DFT results

Calculations on MgTiTa in P4/nmm with vdW-DF3-opt1 yield a density of states N(E) averaged over approximately EF ± 0.4 eV of 1.009 states/eV per atom, a Hill-averaged shear modulus GH of 43.09 GPa, a Hill-averaged Young's modulus of 110.1 GPa, a C11 of 145.3 GPa, a C12 of 67.03 GPa and a C13 of 66.00 GPa.
With HSE06, we obtain for Cr₃WMo₂C₆ in P3m1 a density of states N(E) averaged over approximately EF ± 0.4 eV of 0.196 states/eV per atom.
With PBEsol, we obtain for La5AuSn2 in Pbam a density of states N(E) averaged over approximately EF ± 0.4 eV of 1.035 states/eV per atom, a Hill-averaged shear modulus GH of 22.68 GPa, a Hill-averaged Young's modulus of 59.26 GPa and a ν_VRH of 0.306.
Calculations on Bi_{Si} (site 1 of 3) in PtNi₂Si₃ in R3m (substituted fraction x = 1/12) with HISS yield a density of states N(E) averaged over approximately EF ± 0.4 eV of 0.278 states/eV per atom.
With PBEsol, we obtain for neutral V_{Rh} (4-fold site) in Rh₅GaS₈ in I4̄m2 (supercell size: 28 atoms) a density of states N(E) averaged over approximately EF ± 0.4 eV of 0.440 states/eV per atom.
With MGGAC, we obtain for S_{N} (4-fold site) in Nb₄N₅ in I4/m (substituted fraction x = 1/20) a density of states N(E) averaged over approximately EF ± 0.4 eV of 0.307 states/eV per atom.
With r2SCAN+D3(BJ)-ATM, we obtain for Ag_{Mg} in CaMgGa₂ in P4/mmm (substituted fraction x = 1/8) a density of states N(E) averaged over approximately EF ± 0.4 eV of 0.294 states/eV per atom.
Calculations on Au_{Hg} in BaHg₂ in Imma (substituted fraction x = 1/16) with MS1 yield a density of states N(E) averaged over approximately EF ± 0.4 eV of 0.688 states/eV per atom.
With r2SCAN, we obtain for neutral V_{Ni} in NiCuSn₂ in Pmma (supercell size: 32 atoms) a density of states N(E) averaged over approximately EF ± 0.4 eV of 0.448 states/eV per atom.
Calculations on Sn substituting for Pd in TiPd2 in I4/mmm (1 in 18) with HSE06 yield a density of states N(E) averaged over approximately EF ± 0.4 eV of 0.353 states/eV per atom.
Calculations on neutral Zn_{Ir} in MgIrZn₂O₆ in R3 (supercell size: 40 atoms) with r2SCAN yield a density of states N(E) averaged over approximately EF ± 0.4 eV of 0.447 states/eV per atom.
With HISS, we obtain for Nb substituting for Ti (8-fold site) in Ti5Si3 in P63/mcm (1 in 30) a density of states N(E) averaged over approximately EF ± 0.4 eV of 0.373 states/eV per atom.
With r2SCAN, we obtain for a neutral Ru-on-Au antisite in RuAuZn2 in P4/mmm (32-atom cell) a density of states N(E) averaged over approximately EF ± 0.4 eV of 0.594 states/eV per atom.
With r2SCAN, we obtain for La₆Ge₂Te₃S in P1̄ a density of states N(E) averaged over approximately EF ± 0.4 eV of 0.375 states/eV per atom.
Calculations on Sn_{P} in Li₂SrAg₂P₂ in R3̄m (substituted fraction x = 1/8) with r2SCAN+SOC yield a density of states N(E) averaged over approximately EF ± 0.4 eV of 0.123 states/eV per atom.
With PBEsol, we obtain for neutral Vac_{Pd} (site 2 of 5) in VPd₁₄Ga in P4/mmm (supercell size: 32 atoms) a density of states N(E) averaged over approximately EF ± 0.4 eV of 1.177 states/eV per atom, a spin polarisation near the Fermi level of 8.27 % and a largest local magnetic moment (spin contribution) of 0.792 Bohr magnetons.